DFT results

[r2SCAN+rVV10] α-cristobalite SiO2(101) surface with 4.9 single silanol groups per nm², band of the torsion of OH bonded to Si (one mode per cell) at the reacting site after the step O-H* + Si(nPr)(OMe)3 → O-Si(nPr)(OMe)2* + MeOH, cell area 1.6 nm² (remark: the product may have lower forms): relative contribution of the named vibration to the band = 68 %
[transition-state theory on HSE06-D3(BJ)//r2SCAN+rVV10] a-HfO2 with an OH site density of 6.7 sites/nm², reaction O-H* + HfCl4 → O-HfCl3* + HCl at a full inhibitor layer of butylphosphonic acid (bound by BuPO3H2 + OH* → PC4H10O3* + H2O; 3.3 per nm²), less one molecule per cell,, 1.19 nm² periodic slab, gas held at 10 Pa (remark: not checked against measurements; an unconfirmed saddle; one patch of a glass that a learned potential made; with estimated vibrations): log10 of the site-normalized net reaction rate in s⁻¹ at 150 °C, with competing channels neglected = 4.2, log10 of the site-normalized net reaction rate in s⁻¹ at 250 °C, with competing channels neglected = 4.1, log10 of the site-normalized net reaction rate in s⁻¹ at 350 °C, with competing channels neglected = 4.1
[PBE0-D3(BJ)//ωB97X-D3(BJ)] gas-phase dissociative ionization e⁻ + BH2(NEtMe) → BH2 + NEtMe⁺ (rearranged) + 2 e⁻ (remark: not checked against measurements): E_th (thermochemical, 0 K) = 10.75 eV
[HISS] ordinary Zn–O bond in the vicinity of the interface of amorphous Al2O3 on amorphous InGa3Zn2O8, 0.5 Å into the amorphous InGa3Zn2O8 from interface 2, total charge 0, reaction: among the atoms of Zn-O + H2O, a step that breaks O-Al, Al-O and O-H and forms In-O, O-Al and O-H (remark: one path at one site in one model; a more direct path may be much lower; not checked against measurements): apparent reaction barrier measured from the isolated neutral site and gaseous H2O = 0.75 eV